Simulation summary

- W2MoCrN4 (space group Cm), neutral W vacancy (site 2 of 2), 24-atom cell: GGA-PBEsol average outward breathing displacement of the defect's nearest neighbours 0.072 Å, greatest distance moved by any host atom 0.131 Å
- MgO (space group Fm-3m), neutral Mg vacancy, 54-atom cell: GGA-PBE average outward breathing displacement of the defect's nearest neighbours 0.112 Å, greatest distance moved by any host atom 0.112 Å